First-principles data

When a sheet of Sb2Se3 (two layers, turned 180°, Se over Se) is calculated with PBE+D3(BJ), the E$_{vac}$ − E$_{VBM}$ is 5.21 eV. When a 2D form of WSeTe (two layers, parallel, Te over Se) is calculated with rev-vdW-DF2 (remark: doubtful), the E$_{vac}$ − E$_{VBM}$ is 5.51 eV. We ran HSE06@PBE on a sheet of GaTe (two layers, turned 180°, Te over Te) and found that its E$_{vac}$ − E$_{VBM}$ is 5.34 eV. When a 2D form of ScSbTe$_3$ (two layers, turned 180°, Te over Te) is calculated with r²SCAN+rVV10 (remark: doubtful), the E$_{vac}$ − E$_{VBM}$ is 3.59 eV. We ran DFT-LDA on a sheet of ScBiSe2Te (two layers, turned 180°, Te over a deeper Se) (remark: doubtful) and found that its E$_{vac}$ − E$_{VBM}$ is 4.10 eV. When a 2D form of InS (two layers, turned 180°, S over S) is calculated with HSE, the E$_{vac}$ − E$_{VBM}$ is 6.71 eV. When a 2D form of CdI$_2$ is calculated with HSE, the E$_{vac}$ − E$_{VBM}$ is 7.17 eV. When a 2D form of Sb$_2$Se$_2$Te (two layers, parallel, Se over Se) is calculated with HSE06@PBE (remark: doubtful), the E$_{vac}$ − E$_{VBM}$ is 4.61 eV. When a 2D form of ordered GaSe$_{0.5}$S$_{0.5}$ is calculated with PBE+D3(BJ) (remark: doubtful), the E$_{vac}$ − E$_{VBM}$ is 6.21 eV. We ran HSE on a 2D form of CdF$_2$ (two layers, turned 180°, F over Cd) (remark: doubtful) and found that its E$_{vac}$ − E$_{VBM}$ is 9.97 eV. We ran HSE06@PBE on a sheet of GaS (two layers, parallel, S over S) and found that its E$_{vac}$ − E$_{VBM}$ is 6.61 eV. We ran PBE+D3(BJ)+SOC on a 2D form of Sb$_2$Te$_3$ (two layers, turned 180°, Te over Te) and found that its E$_{vac}$ − E$_{VBM}$ is 4.66 eV. When a sheet of CaCl2 (two layers, parallel, Cl over Cl) is calculated with PBEsol+D3(BJ), the E$_{vac}$ − E$_{VBM}$ is 8.04 eV. We ran rVV10 on a 2D form of BiSbSe$_2$Te (two layers, parallel, Se over Te) and found that its E$_{vac}$ − E$_{VBM}$ is 5.58 eV. We ran r²SCAN on a sheet of PtSSe (two layers, parallel, S over S) (remark: doubtful) and found that its E$_{vac}$ − E$_{VBM}$ is 4.83 eV. When a 2D form of SnO$_2$ (two layers, turned 180°, O over Sn) is calculated with PBE+D3(BJ) (remark: doubtful), the E$_{vac}$ − E$_{VBM}$ is 8.20 eV.